Calculated properties

glassy Ga2O3, O atom (bonded to 3 Ga; 3.54 Å from the defect) at an O vacancy holding one H (charge -1; as H on metal; the missing O was bonded to 3 Ga; nearest metals Ga at 1.9 Å, Ga at 2.0 Å, Ga at 2.2 Å, Ga at 3.0 Å and Ga at 3.2 Å)
functional: LAK on r2SCAN geometries
remark: such values missed their lab check; a learned potential made the glass; metals trap two of the electrons
¹⁷O quadrupole coupling constant (C_Q): 4.20 MHz

cleavage of the Si-N bond in SiF3-N(SiH3)2 (a Si3N4 model cluster) by aqueous F⁻, 2 further explicit waters, etchant at 1 mol/L, associative path
functional: DLPNO-CCSD(T)/CBS//B3LYP-D4 plus ωB97M-V/SMD solvation
remark: this method missed its lab check; ωB97M-V's Si-N barriers are far below those from measured etch rates
overall free-energy barrier ΔG‡ (25 °C, largest climb from the reactants or any earlier minimum): 72.2 kJ mol⁻¹
log10 of the Eyring rate constant per bond (s⁻¹) at 25 °C and 1 M etchant: 0.1

amorphous In-Ga oxide (In:Ga = 2:1), O atom (bonded to 3 In and 1 Ga; 3.32 Å from the defect) at interstitial H (charge -1; as H on metal; nearest metals Ga at 1.8 Å, In at 1.9 Å, Ga at 2.5 Å, Ga at 2.9 Å and Ga at 3.1 Å)
functional: r²SCAN
remark: such values missed their lab check; a learned potential made the glass; usually not the lowest form at this charge
¹⁷O quadrupole coupling constant (C_Q): 3.72 MHz
EFG tensor asymmetry: 0.57

O adsorbed on clean Rh(111), coverage 8.0 nm⁻², removal of one surface atom as RhO2(g), 0.75 nm² cell
functional: rev-vdW-DF2//r2SCAN+rVV10
remark: not checked against measurements; an upper bound; r2SCAN+rVV10's magnetism here may be an artefact
E_removal (easiest site found, any ligands from the surface): 5.85 eV